{"compound": "Ni7Pd", "space_group": "Fm-3m", "method": "r2SCAN", "largest atomic moment [μB]": 0.88, "magnetisation [T]": 0.73, "size of the spin polarisation at Fermi level [%]": 77, "lead of parallel spins over the best other order [meV per magnetic atom]": 66}
{"compound": "Yb₃MnCo₄Ni", "space_group": "Imma", "method": "r2SCAN", "largest atomic moment [μB]": 3.40, "magnetisation [T]": 0.80, "size of the spin polarisation at Fermi level [%]": 80, "lead of parallel spins over the best other order [meV per magnetic atom]": 41}
{"compound": "Sr24WSi7O8", "space_group": "Pm", "method": "r²SCAN+rVV10", "largest atomic moment [μB]": 3.80, "magnetisation [T]": 0.00, "lead of parallel spins over the best other order [meV per magnetic atom]": -177}
{"compound": "Fe₇Rh₆", "space_group": "R3̄", "method": "r2SCAN", "remark": "the magnetic order is undecided", "largest atomic moment [μB]": 3.43, "magnetisation [T]": 1.97, "size of the spin polarisation at Fermi level [%]": 79}
{"compound": "K3NaFeWO8", "space_group": "P3m1", "method": "r²SCAN+U", "largest atomic moment [μB]": 1.43, "magnetisation [T]": 0.00, "lead of parallel spins over the best other order [meV per magnetic atom]": -1}
{"compound": "Fe₁₃Cu₂Si₄", "space_group": "Cmmm", "method": "r2SCAN", "largest atomic moment [μB]": 2.80, "magnetisation [T]": 1.64, "size of the spin polarisation at Fermi level [%]": 40, "lead of parallel spins over the best other order [meV per magnetic atom]": 26}
{"compound": "NaFeS₂", "space_group": "P4̄m2", "method": "r²SCAN+rVV10", "largest atomic moment [μB]": 3.47, "magnetisation [T]": 0.00, "lead of parallel spins over the best other order [meV per magnetic atom]": -430}
{"compound": "Ag₄AuRu₃(SO₄)₈", "space_group": "P1̄", "method": "r2SCAN", "remark": "the magnetic order is undecided", "largest atomic moment [μB]": 0.88, "magnetisation [T]": 0.09, "size of the spin polarisation at Fermi level [%]": 100, "lead of parallel spins over the best other order [meV per magnetic atom]": 0.1}